Simulation summary

compound; symmetry; system; method; remark; result; observed
TiV3O8; Cm; -; DFT (PBE); -; "length of lattice vector a 12.14 Å; b lattice parameter 3.715 Å; cell parameter along the c axis 6.485 Å"; -
rhombohedral Al5P3N2(11-20) slab; R3m, no. 160; d_slab = 5.4 Å; DFT (PBE); -; "⟨dNN⟩ 2.095 Å; geometric slab thickness excluding atomic radii 4.446 Å; minimum distance between any two atoms 1.822 Å"; -
alpha-quartz SiO2(0001) slab; P3_221, no. 154; d_slab = 16.3 Å; DFT (PBEsol); -; valence band maximum below the vacuum level 8.38 eV; SiO2 (amorphous): ionisation energy = 9.4 eV
ordered InTe0.5S0.5; -; free-standing 2D crystal; DFT (PBE); -; E_vac − E_CBM 4.37 eV; -
orthorhombic Zr3WRu2Si3; Amm2, no. 38; -; PET-OMat-S (machine-learned potential); -; "polycrystalline shear modulus in the Voigt-Reuss-Hill approximation 90.17 GPa; E_Hill 232.4 GPa"; -
monoclinic Zn2SnGeN4; Pc, no. 7; -; r2SCAN meta-GGA; -; cell volume per atom 12.4 Å³ per atom; -
BaSnS2; -; (010) film, about 12 Å thick; DFT (PBE); -; valence band maximum below the vacuum level 3.71 eV; -
RhNiAs; P4/nmm; (100) surface, 5.3 Å film; r2SCAN meta-GGA; -; work function 4.94 eV; -
hexagonal Zr3HfCr2N6; P-62m, no. 189; -; MACE-MPA-0 (machine-learned potential); -; "transverse wave speed cT in a polycrystalline solid 3.364 km s⁻¹; elastic-constant Debye temperature TD 502.0 K"; -
monoclinic In6Ga2PAs7; Pm, no. 6; P_i^{×}, 32-atom supercell, referenced to the pure elements; r2SCAN+D3(BJ)-ATM; doubtful: it includes the strain energy of another functional's geometry; E_form 2.61 eV; -
orthorhombic TiHf2NbO8; Pmmm, no. 47; Ti_Hf^{×} (site 1 of 2), calculated in a cell of 36 atoms; DFT-LDA; -; density of states within about 0.4 eV of the Fermi energy 0.263 states/eV per atom; -
ZrSiC2; P3m1; (11-20) surface, 8.3 Å film; r2SCAN+SOC; doubtful: it includes the strain energy of another functional's geometry; γ_surf 1.37 J/m^2; -